Computed values

Q: What does DFT-r2SCAN give for a regular Ga-O bond near the interface of amorphous Al2O3 on amorphous In3GaZn2O8 (0.4 Å into the amorphous Al2O3 from interface 1, total charge 0, reaction: Ga-O + NH3 → Ga-NH2 + H-O) (remark: one path at one site in one model; a doubtful saddle; no saddle lies above both ends; the products have a lower arrangement; not checked against measurements)?
A: The reverse reaction barrier is 0.00 eV.

Q: What does HSE06-D3(BJ)//r2SCAN+rVV10 give for the reaction [C5H7O2]* + Ru(chd)(CO)3 → [C5H7O2]Ru(chd)(CO)2* + CO (Ru(chd)(CO)3 = tricarbonyl(1,3-cyclohexadiene)ruthenium) at a full inhibitor layer of acetylacetone (enol) (bound by Hacac + NH2* → C5H7O2* + NH3; 3.4 per nm²) on amorphous Si3N4 surface with 4.3 NH2 nm⁻² and 4.3 NH nm⁻² (1.16 nm² periodic slab model) (remark: not checked against measurements; its edge-sharing tetrahedra may be unusually reactive; one patch of a glass that a learned potential made; the slab has a lower form)?
A: The reaction energy from the separated reactants to the adsorbed products is 0.60 eV and the ΔE, separated reactants → separated products is 0.79 eV.

Q: What does scalar-relativistic r2SCAN give for an isolated pair of neutral Ti and Fe atoms (lowest electronic state found, spin-unrestricted)?
A: The net number of unpaired spins at a separation of 0.2 Å is 4, the net number of unpaired spins at a separation of 0.25 Å is 0.00, the net number of unpaired spins at a separation of 0.3 Å is 0.00, the net number of unpaired spins at a separation of 0.35 Å is 0.00, the net number of unpaired spins at a separation of 0.4 Å is 2 and the net number of unpaired spins at a separation of 0.45 Å is 2.

Task: estimate the ωB97M-V/SMD//B3LYP-D4 result for HF-assisted hydrolysis of the Si–N bond in the silicon nitride cluster model Si(NHSiH3)2F-NHSiH3 in aqueous solution (extra explicit waters: 3, etchant: 1 M, mechanism: associative) (remark: this method missed its lab check).
Answer: free energy of the third transition state (Si-N bond breaking) with respect to the isolated reactants at 25 °C 29.6 kJ mol⁻¹ and Gibbs energy ΔG of the post-reactive complex relative to the reactants at infinite separation (25 °C) -10.5 kJ mol⁻¹

Task: estimate the DD-RSH-CAM result for a F atom occupying a Sb lattice site (F(Sb)) in zincblende gallium(III) antimonide.
Answer: highest stable charge state 0.00 e and lowest stable charge state q -2 e

Task: estimate the transition-state theory on rev-vdW-DF2//r2SCAN+rVV10 (no better than guessing on published processes) result for the initial uptake of (cyclopentadienyl)trimethoxohafnium with no inhibitor on adsorbate-free Cu(111) paired with hydroxylated monoclinic-phase ZrO2(-111) bearing 4.5 bridging OH per square nanometre (at 10 Pa precursor) (remark: this method missed its lab check on sticking probabilities; first steps on ideal surfaces, not a film's selectivity; the limits are for a further step that takes 1 s or no time; this approach missed its lab check on selectivity; uptake on ZrO2 may be too high).
Answer: lower bound on log10(r_uptake on Cu(111) / r_uptake on ZrO2) at 150 °C -7.9, lower bound on log10(r_uptake on Cu(111) / r_uptake on ZrO2) at 250 °C -10.0, lower bound on log10(r_uptake on Cu(111) / r_uptake on ZrO2) at 350 °C -11.3, upper end of the range of log10(rate on Cu(111) / rate on ZrO2) for uptake at 150 °C -6.7, upper end of the range of log10(rate on Cu(111) / rate on ZrO2) for uptake at 250 °C -7.0 and upper end of the range of log10(rate on Cu(111) / rate on ZrO2) for uptake at 350 °C -7.1

Task: estimate the scalar-relativistic LDA result for the Pd + Ba system (two neutral atoms in free space) (lowest electronic state found, head-on collision, vs. center-of-mass energy) (remark: not checked against measurements).
Answer: distance of closest approach r0 at E = 1 eV 1.830 Å, distance of closest approach r0 at E = 3 eV 1.768 Å, distance of closest approach r0 at E = 10 eV 1.634 Å, distance of closest approach r0 at E = 30 eV 1.447 Å, distance of closest approach r0 at E = 100 eV 1.203 Å and distance of closest approach r0 at E = 300 eV 0.975 Å

Task: estimate the r2SCAN+rVV10 result for Pd_3/ML-MoS2 (ML = monolayer) (lowest-energy structure found, unreacted with the surface) (remark: this method missed its lab check).
Answer: energy gain per atom on clustering of isolated adatoms (positive if clustering is favourable) 0.18 eV, detachment energy of one atom to an isolated adatom 0.39 eV and per-atom atomisation energy of the adsorbed cluster into gas-phase atoms, leaving the clean slab 2.82 eV

Q: What does DFT-PBEsol give for W-site Mn impurity at the screw dislocation (b = 1/2⟨111⟩) in wolfram [Im-3m] (b = 1/2⟨111⟩, line direction ⟨111⟩, defect spacing of 8.2 Å along the line)?
A: The nearest-neighbor distance of Mn in the bulk is 2.71 Å, the Löwdin charge of Mn in the bulk is 0.44 e and the m_Hirshfeld(Mn) in the bulk is 1.80 μB.

Q: What does harmonic transition-state theory on RPBE//rev-vdW-DF2 give for H2O* + I* → HI* + OH* on NiSi(111) (Ni/Si termination)?
A: The log10 of the forward rate constant in site⁻¹ s⁻¹ at 200 °C and unit coverages is 6.8, the log10 of the forward rate constant in site⁻¹ s⁻¹ at 300 °C and unit coverages is 7.8, the log10 of the forward rate constant in site⁻¹ s⁻¹ at 400 °C and unit coverages is 8.4 and the log10 of the site-normalized backward rate constant in s⁻¹ at unit coverages, 300 °C is 10.0.

Q: What does B2GP-PLYP-D3(BJ)//ωB97X-D3(BJ) give for fragmentation of the vapor-phase tetrahydrofuran complex SiCl2(C4H8O) on electron capture into Cl⁻ and SiCl(C4H8O) (thf: tetrahydrofuran) (remark: not checked against measurements)?
A: The thermochemical threshold Eth(0 K) is 0.89 eV.

Q: What does scalar-relativistic r2SCAN give for the Be + Cr system (two neutral atoms in free space) (putative electronic ground state)?
A: The HOMO energy at 2.2 Å is -4.25 eV.

Q: What does RPBE//rev-vdW-DF2 give for the reaction Ru(cymene)(chd)(g) + 5 HCHO(g) → Ru(s) + 8 C2H2(g) + 5 CO(g) + 8 H2(g) (chd: 1,3-cyclohexadiene, cymene: p-cymene) (remark: this method missed its lab check, putting depositions too far uphill)?
A: The ΔEel for the reaction is 19.70 eV, the ΔG at 200 °C with each gas at 1 bar is 6.83 eV, the ΔG at 300 °C with each gas at 1 bar is 4.62 eV and the ΔG at 400 °C with each gas at 1 bar is 2.38 eV.

Q: What does r2SCAN+rVV10 give for NiCp2 adsorbed on bare Mo(110) (coverage 0.89 per nm², reacted: split into NiC10H9 (on Mo) and H (on Mo), 6 Ni-C and 1 C-H bonds opened) (remark: this method missed its lab check; other products may be lower)?
A: The reactive adsorption energy relative to the gas-phase molecule (negative = exothermic) is -5.43 eV.

Task: estimate the r2SCAN-D4//ωB97X-D3(BJ) result for the gas-phase dissociative ionization e⁻ + Si(OMe)3(O2CH) → Si(OMe)3 + O2CH⁺ (rearranged) + 2 e⁻ (remark: not checked against measurements).
Answer: thermochemical threshold Eth(0 K) 12.84 eV

Q: What does DFT-r2SCAN give for zinc- and hafnium-codoped wurtzite GaN, with 12.5% and 12.5% of cation sites occupied, respectively (fully relaxed Ga36Zn6Hf6N48 supercell, one special quasi-random structure) (remark: not checked against measurements)?
A: The electromechanical coupling coefficient k_t² is 5.1 %.